Simulation summary

4H-SiC, F–Ti defect pair (Fᵢ–Ti_Si), 4H polytype, charge 0, spin 1/2, on the quasi-cubic site of Si, about Cs symmetry, nucleus: C with 4 Si at 1.88 to 1.90 Å, 5.05 Å from the atom with the most spin
functional: HSE
remark: this charge is never the stable one
smallest-magnitude principal component of the carbon-13 HFC tensor: 10.6 MHz
A(¹³C) principal value (second largest in magnitude): 10.7 MHz
largest-magnitude principal component of the carbon-13 HFC tensor: 13.2 MHz
core contribution to A_iso(¹³C): -0.62 MHz

diamond (C), substitutional Na atom, charge -2, spin 1/2, about C3v symmetry, nucleus: Na with 12 C at 1.86 to 2.57 Å, part of the defect, 1.86 Å from the atom with the most spin
functional: HSE
CQ(²³Na): 9.89 MHz
ηQ: 0.00
Voronoi spin population of the atom: 0.051 electrons
net s-electron spin within the atom's projector augmented-wave sphere: -0.001 electrons
spin-up minus spin-down p occupation in the atom's PAW sphere: 0.044 electrons